Simulation summary

YRuO3 (Pnma), interstitial Cu by DFT-r2SCAN -> volume that one added Cu atom takes up 9.4 Å³, change of the cell's net moment with one Cu atom added 1 μB
RbFe2P2 (#139), Cu_i by DFT-r2SCAN -> volume that one added Cu atom takes up 6.0 Å³, change of the cell's net moment with one Cu atom added 0.00 μB